Simulation summary

According to revPBE, P_S in Ag4HfS4 in I-42m, tetragonal (1 in 16) (remark: doubtful) has a net μ_spin per cell of 0.444 Bohr magnetons and a largest single-site spin moment (m_max) of 0.125 Bohr magnetons.